Formula, System, Theory, Remark, Binding energy for (N_O–H_i)⁴⁺ formed from N_O³⁺ + H_i⁺ (positive = bound) [eV]
ZnO, interstitial H atom next to substitutional N on the O site, PBE0, N_O–H_i(+4) may not be converged; the host may rearrange around N_O(+3), -1.03